{"compound": "Ti2Co3Ge2", "space_group": "R3m", "method": "r²SCAN", "density of states at the Fermi level [per eV per atom]": 0.52}
{"compound": "NbV2Ru", "space_group": "P4/mmm", "method": "r²SCAN", "ε′(633 nm)": -12, "imaginary part of the dielectric function at 633 nm": 34}
{"compound": "TaNi7P2", "space_group": "I4/mmm", "method": "r²SCAN", "density of states at the Fermi level [per eV per atom]": 0.76}
{"compound": "Y6GeBi2Te3", "space_group": "C2/m", "method": "r²SCAN+rVV10", "Bi NQCC (absolute value) [MHz]": 38.0, "highest Bi NQR frequency [MHz]": 6.19}